Within r2SCAN meta-GGA, Ruddlesden-Popper Sr2SnO4(001) [I4/mmm, #139] (outermost layer O, subsurface Sr, from the bulk band edges) is found to have a conduction band minimum below the vacuum level of 1.04 eV.
Sn on Sb's site in NbSbO4 [Pna21] was studied in HSE06 hybrid DFT, where its charge-state transition level (+/-) referenced to the VBM equals 1.48 eV and its charge-state transition level (+/-) under the CBM equals 2.25 eV.
Within r2SCAN+rVV10 with HSE06 band edges, a vacancy on the Cl sublattice (V_Cl) in β-ThCl4 (remark: further charges may be stable) is found to have a ZPL position for hole capture by a center of charge 0 of 4.09 eV, a Franck–Condon relaxation energy on hole trapping by the 0 charge state of 0.84 eV, an average vibrational quantum for hole capture by a center of charge 0 of 31 meV, a lower bound to the Huang-Rhys S factor for hole capture at a centre in charge state 0 of 27.2, a classical nonradiative hole-trapping barrier (defect charge 0 before capture) of 3.15 eV and a vertical emission energy for radiative hole capture by the 0 state of 3.25 eV.
Within r2SCAN with HSE06 band edges, O substituting for F (O_F) in ZnPdF6 [R-3, #148] (remark: further charges may be stable) is found to have a charge-state transition level (+/0) referenced to the VBM of 1.23 eV and a donor ionization energy (+/0) of 2.64 eV.
Within r2SCAN meta-GGA, Mg2Ni3Rh(0001) [R-3m, #166] (outermost layer Mg, subsurface Rh) is found to have an electron work function of 4.15 eV.
Th5Bi3(0001) [P6_3/mcm, #193] (outermost layer a half layer of Th, subsurface Th3Bi3) was studied in r2SCAN+rVV10, where its change in distance of the outermost Th atoms from the slab midplane on relaxation equals -0.12 Å.
CaMnSb2(101) [P4/nmm, #129] (outermost layer Sb, subsurface MnSb) was studied in r2SCAN+rVV10, where its Mn magnetic moment (topmost sites, within atomic spheres) equals 4.13 μ_B.
A vacancy on the S sublattice (V_S) in wurtzite CdS [P6_3mc, #186] (in the growth that favours it most) was studied in r2SCAN+rVV10 with HSE06 band edges (remark: further charges may be stable), where its formation energy at the VBM for charge state +2 equals -0.87 eV, its formation energy at the VBM for charge state +1 equals 0.71 eV and its formation energy at the VBM for charge state 0 equals 1.24 eV.